DFT results

When Ti3V3MoW2Co3 [Imm2] is calculated with r2SCAN, the enthalpy of formation is -0.1 eV per atom.
When Ba2SnGe [C2] is calculated with r2SCAN, the DOS within ~0.4 eV of EF is 0.399 states/eV per atom.
We ran LAK on TaV2Pd9 [P-3m1] and found that its DOS within ~0.4 eV of EF is 0.760 states/eV per atom, its spin polarisation in the vicinity of the Fermi level is 79.42 % and its largest local magnetic moment (spin contribution) is 2.050 μB.
We ran r2SCAN on Cd2GaPN4 [Pmn21] and found that its calculated density is 6.429 g/cm3, its mean nearest-neighbour distance is 1.833 Å, its a-axis lattice constant is 6.172 Å, its b-axis lattice constant is 5.972 Å, its unit-cell edge length c is 5.347 Å and its average nearest-neighbor distance at the 4-coordinate Ga site is 1.961 Å.
When LuCoPO [P4/nmm] (-0.75% biaxial strain in the (001) plane) is calculated with r2SCAN, the lowest zone-centre optic mode frequency (negative when imaginary) is 67.30 cm^-1.
When MnFe2ZnN [P4/mmm] is calculated with HSE06, the calculated bandgap is 0.0 eV.
We ran PET-OMat-S (machine-learned potential) on Mg3Ir2Cu [Cmmm] and found that its enthalpy of formation is -0.3 eV per atom.
We ran HSE06 on Cu2ZnGeTe2Se2 [P1] and found that its calculated min. direct gap is 0.898 eV.
When Li3Nb3Fe2OsSn3 [Imm2] is calculated with r2SCAN (remark: doubtful), the effective mass of electrons is 0.41 m_e.
We ran r2SCAN on BiCuO4 [Cmmm] and found that its a-axis lattice constant is 6.515 Å, its b-axis lattice constant is 6.534 Å, its unit-cell edge length c is 3.286 Å, its calculated density is 7.988 g/cm3, its mean nearest-neighbour distance is 1.967 Å and its shortest O nearest-neighbour distance is 1.889 Å.
We ran r2SCAN on ScGaAl2N4 [P-42m] (+0.5% biaxial strain in the (001) plane) and found that its mean atomic volume is 12 Å^3/atom.
When CsInO2 [R-3m] is calculated with r2SCAN, the enthalpy of formation is -1.7 eV per atom.